Computed values

Task: estimate the r2SCAN+D3(BJ)-ATM result for CuY<sub>2</sub>NaS<sub>4</sub> (space group Cmcm).
Answer: formation energy from the elements -1.96 eV per atom